DFT results

PSY2 (P4/mmm) / AM05 / G_H 66.27 GPa / aggregate Young's modulus Y (VRH) 161.8 GPa
GeSi2Sn (P-4m2) / PET-OMat-S (machine-learned potential) / G_H 40.47 GPa / aggregate Young's modulus Y (VRH) 99.65 GPa / ΔH_mix relative to SiSn (F-43m) and SiGe (F-43m) 32.24 meV per atom / polycrystalline Poisson's ratio ν (Hill average) 0.231 / polycrystalline P-wave velocity 5.293 km/s / speed of sound (shear waves, polycrystal) 3.129 km/s
potassium chloride (KCl) (Pm-3m) / PBE+D3(BJ) / G_H 12.45 GPa / aggregate Young's modulus Y (VRH) 31.55 GPa / elastic constant C11 54.14 GPa / elastic constant C12 6.82 GPa / elastic constant C44 7.86 GPa / polycrystalline Poisson's ratio ν (Hill average) 0.267; vs observed: KCl (cubic, Fm-3m): Young's modulus 25 GPa (polycrystal, 293 K); KCl (rocksalt, Fm-3m): Poisson's ratio 0.29; KCl (sylvite, Fm-3m): shear modulus 9.4 GPa (298 K, isotropic average)
N2OSiTi (Cc) / MACE-MPA-0+D3(BJ) (machine-learned potential) (remark: doubtful: it relaxed to a cell whose proportions differ from the given one's by over 8%) / G_H 51.20 GPa / aggregate Young's modulus Y (VRH) 132.3 GPa / largest normal-mode wavenumber at the simulation cell's Brillouin-zone center 929.0 cm⁻¹ / polycrystalline Poisson's ratio ν (Hill average) 0.292 / polycrystalline P-wave velocity 7.646 km/s / speed of sound (shear waves, polycrystal) 4.147 km/s
magnesium zinc oxide (Mg3Zn2O5) (C2/m) / GGA-PBEsol / G_H 96.45 GPa / aggregate Young's modulus Y (VRH) 242.9 GPa / polycrystalline Poisson's ratio ν (Hill average) 0.259 / polycrystalline P-wave velocity 7.734 km/s / speed of sound (shear waves, polycrystal) 4.409 km/s
GaInSSe (R3m) / PET-OMAD-S+D3(BJ) (machine-learned potential) / G_H 17.70 GPa / aggregate Young's modulus Y (VRH) 45.25 GPa / elastic constant C11 87.14 GPa / elastic constant C12 29.33 GPa / elastic constant C13 16.93 GPa / elastic constant C33 37.12 GPa
gallium aluminum arsenide (Ga4AlAs5) (I-4) / PET-OMat-S (machine-learned potential) / G_H 39.13 GPa / aggregate Young's modulus Y (VRH) 96.64 GPa
lithium tantalum niobium oxide (Li2TaNbO6) (R3) / vdW-DF2 / G_H 35.59 GPa / aggregate Young's modulus Y (VRH) 93.14 GPa / ΔH_mix relative to LiNbO3 (R-3) and LiTaO3 (R-3) 0.711 meV per atom / polycrystalline Poisson's ratio ν (Hill average) 0.308 / polycrystalline P-wave velocity 4.915 km/s / speed of sound (shear waves, polycrystal) 2.587 km/s
vanadium cobalt silicide (VCoSi) (F-43m) / r²SCAN / G_H 118.3 GPa / aggregate Young's modulus Y (VRH) 298.6 GPa / elastic constant C11 356.1 GPa / elastic constant C12 134.9 GPa / elastic constant C44 123.8 GPa
Mg3Cd4 (C2/m) / PET-OMat-S (machine-learned potential) / G_H 12.07 GPa / aggregate Young's modulus Y (VRH) 32.96 GPa / largest normal-mode wavenumber at the simulation cell's Brillouin-zone center 211.9 cm⁻¹
cadmium manganese zinc oxide (Cd3MnZn2O6) (Cm) / PET-OMat-S (machine-learned potential) / G_H 24.69 GPa / aggregate Young's modulus Y (VRH) 68.62 GPa / largest normal-mode wavenumber at the simulation cell's Brillouin-zone center 487.1 cm⁻¹ / ΔH_mix relative to CdZnO2 (Cm) and CdMnO2 (Cm) -5.347 meV per atom / polycrystalline Poisson's ratio ν (Hill average) 0.390 / polycrystalline P-wave velocity 4.871 km/s
SnGe2Si11C2 (Cm) / MACE-MPA-0 (machine-learned potential) / G_H 33.75 GPa / aggregate Young's modulus Y (VRH) 86.93 GPa / largest normal-mode wavenumber at the simulation cell's Brillouin-zone center 554.9 cm⁻¹ / ΔH_mix relative to Ge3Si11C2 (Cm) and Sn3Si11C2 (Cm) 14.08 meV per atom